H-transfer step from adsorbed RuH$_2$ to the Ru(0001) surface, RuH$_2$* → RuH* + H* / optB88-vdW//rev-vdW-DF2 (remark: the same calculation in rev-vdW-DF2 missed its lab check) / barrier height from the adsorbed reactant to the transition state: 0.15 eV
Cl-transfer step from adsorbed SiHCl$_3$ to the Mo(321) surface, SiHCl$_3$* → SiHCl$_2$* + Cl* / optB88-vdW//rev-vdW-DF2 (remark: the same calculation in rev-vdW-DF2 missed its lab check; it probably has a faster way to split; the saddle is mainly another motion than the bond's breaking; further bonds break past the saddle) / barrier height from the adsorbed reactant to the transition state: 0.20 eV / apparent activation barrier, referenced to the gas-phase reactant: -0.72 eV
the reaction CH2CH(CH2)O* → CH2CH(CH)O* + H* on Rh(211) / optB88-vdW//rev-vdW-DF2 (remark: the same calculation in rev-vdW-DF2 missed its lab check) / barrier height from the adsorbed reactant to the transition state: 0.40 eV
Ti(NH$_3$)Br$_3$(ad) → Ti(HBr)(NH$_2$)Br$_2$(ad) on TiN(100) (N/Ti-terminated) / r²SCAN+rVV10//rev-vdW-DF2 (remark: the same calculation in rev-vdW-DF2 missed its lab check; further bonds break past the saddle) / barrier height from the adsorbed reactant to the transition state: 1.94 eV